* Ti<sub>2</sub>GaAs<sub>3</sub> in P-6m2, (11-20) facet, 7.2 Å film: r2SCAN (remark: doubtful: it includes the strain energy of another functional's geometry) surface energy σ 0.72 J/m^2
* AgCuAl2 in R3m, (11-20) surface, 5.8 Å film: PBE surface energy σ 0.96 J/m^2
* InGaS<sub>2</sub> in P6<sub>3</sub>mc, two-dimensional crystal, 3 layers: optB88-vdW electron effective mass 0.21 mₑ
* CuAgGa<sub>2</sub>Se<sub>4</sub> in I-4: CHGNet 0.3.0 (machine-learned potential) maximum zone-centre vibrational frequency of the computational cell 175.3 cm^-1, mixing energy relative to AgGaSe<sub>2</sub> and CuGaSe<sub>2</sub> in the I-42d structure 0.853 meV/atom
* Zn<sub>2</sub>SSe in P3m1, (11-20) facet, 7.8 Å film: PBEsol E<sub>vac</sub> − E<sub>CBM</sub> 3.59 eV
* α′-CoFe, (110) facet, 4.0 Å film: PBEsol electron work function 4.89 eV
* Si<sub>3</sub>C<sub>2</sub>Ge in Imm2, (100) facet, 9.4 Å film: PBE (remark: doubtful: it includes the strain energy of another functional's geometry) surface energy σ 1.29 J/m^2
* HfZrTiSe<sub>6</sub>, neutral vacant zirconium site in a sheet, 36-atom cell: PBE z<sub>max</sub> − z<sub>min</sub> of the atomic positions 3.169 Å, average outward movement of the atoms coordinating the defect site -0.061 Å, maximum host-atom displacement Δr<sub>max</sub> 0.123 Å
* BP in P-6m2, two-dimensional crystal, 1 layer: HSE06@PBE E<sub>vac</sub> − E<sub>CBM</sub> 3.98 eV
* rhombohedral LiNbO<sub>3</sub> in R3c: PBE unit-cell edge length a 5.183 Å, cell length c 14.00 Å, calculated density 4.524 g/cm³, mean nearest-neighbour distance 1.923 Å, average distance d<sub>avg</sub> from Li to the 6 nearest atoms 2.171 Å; vs experiment: a = 5.15, c = 13.864 Å (single crystal, congruent composition, Li/Nb = 0.944), density = 4.64 g/cm³ (trigonal 3m, single crystal)
* TiNbAl<sub>6</sub> in C2/m, neutral vacant aluminum site (next to 8 Al, 1 Nb and 3 Ti), 24-atom cell, from the pure elements: PET-OMAD-S (machine-learned potential) defect formation enthalpy ΔH<sub>f</sub> 2.35 eV
* Ag<sub>5</sub>Pb<sub>2</sub>O<sub>6</sub> in P-31m, nitrogen dopant on an oxygen site, 16.7% N: r2SCAN (remark: doubtful) average DOS within approximately ±0.4 eV of the Fermi level 0.101 states/eV per atom